Calculated properties

formula & space group & method & computed band gap in the presence of spin-orbit coupling [eV] \\
\hline
LaIr$_{3}$Al$_{5}$ & No. 62 & r2SCAN & 0.00 \\